crystal & space group & system & method & remark & diffusion activation energy at constant vacancy concentration [eV] \\
\hline
cubic HfN & Fm-3m, #225 & vacancy-mediated migration of nickel, substitutional on the N site, paired with V_N & optB86b-vdW on r2SCAN geometries & the same calculation in r2SCAN missed its lab check & 3.03 \\
W2C & P-31m & Ti migration by the vacancy mechanism, on W's site, paired with a vacancy of W & optB86b-vdW on r2SCAN geometries & the same calculation in r2SCAN missed its lab check & 2.94 \\
cubic TaC & Fm-3m, #225 & vacancy-mediated migration of silver, substitutional on the Ta site, paired with V_Ta & RPBE on r2SCAN geometries & the same calculation in r2SCAN missed its lab check & 4.41 \\
trigonal Ta2N & P-31m, #162 & vacancy-mediated migration of silver, substitutional on the Ta site, paired with V_Ta & RPBE on r2SCAN geometries & the same calculation in r2SCAN missed its lab check & 3.43 \\
TaN & P-6m2 & Cu migration by the vacancy mechanism, on N's site, paired with a vacancy of N & optB86b-vdW on r2SCAN geometries & the same calculation in r2SCAN missed its lab check; may not be converged with the cell's size & 2.20 \\
tetragonal Ti2CN & I41/amd, #141 & vacancy-mediated migration of molybdenum, ordered compound, not a random alloy, X_Ti–V_Ti pair (X = migrating atom) & PBEsol on r2SCAN geometries & the same calculation in r2SCAN missed its lab check & 4.41 \\
VN & P-6m2 & W migration by the vacancy mechanism, on V's site, paired with a vacancy of V & RPBE on r2SCAN geometries & the same calculation in r2SCAN missed its lab check & 2.90 \\
trigonal Nb2N & P-31m, #162 & vacancy-mediated migration of nickel, substitutional on the Nb site, paired with V_Nb & RPBE on r2SCAN geometries & the same calculation in r2SCAN missed its lab check & 2.46 \\
cubic TiN & Fm-3m, #225 & vacancy-mediated migration of ruthenium, substitutional on the Ti site, paired with V_Ti & r2SCAN meta-GGA & this method missed its lab check & 3.34 \\
orthorhombic Mo2C & Pbcn, #60 & vacancy-mediated migration of nickel, substituting for Mo, with an Mo vacancy partner, cell setting a < c < b & r2SCAN meta-GGA & this method missed its lab check; a lower path may be missing & 2.40 \\
TaSi2 & P6222 & Ni migration by the vacancy mechanism, on Si's site, paired with a vacancy of Si & RPBE on r2SCAN geometries & the same calculation in r2SCAN missed its lab check & 1.12 \\
cubic CoSi2 & Fm-3m, #225 & vacancy-mediated migration of molybdenum, substitutional on the Co site, paired with V_Co & optB86b-vdW on r2SCAN geometries & the same calculation in r2SCAN missed its lab check; a structure wasn't relaxed in its final electronic state; an upper bound & 1.48 \\
tetragonal MoSi2 & I4/mmm, #139 & vacancy-mediated migration of tantalum, substitutional on the Mo site, paired with V_Mo & PBEsol on r2SCAN geometries & the same calculation in r2SCAN missed its lab check; may not be converged with the cell's size; a structure wasn't relaxed in its final electronic state; an upper bound & 6.21 \\
tetragonal Mo2N & I41/amd, #141 & vacancy-mediated migration of tungsten, substitutional on the Mo site, paired with V_Mo & optB86b-vdW on r2SCAN geometries & the same calculation in r2SCAN missed its lab check; the host's order may not be its lowest; the perfect host can distort, which makes this less sure; may not be converged with the cell's size; a lower path may be missing & 2.82 \\
tetragonal CuAl2 & I4/mcm, #140 & vacancy-mediated migration of ruthenium, substitutional on the Al site, paired with V_Al & RPBE on r2SCAN geometries & the same calculation in r2SCAN missed its lab check; an upper bound & 0.68 \\
WC & P-6m2 & Ni migration by the vacancy mechanism, on W's site, paired with a vacancy of W & optB86b-vdW on r2SCAN geometries & the same calculation in r2SCAN missed its lab check & 2.91 \\